First-principles data

Formula; Space group; System; Method; Average volume per atom [Å3/atom]
B2 CoAl; Pm-3m; +2% uniaxial strain along [111]; MACE-MPA-0 (machine-learned potential); 11.7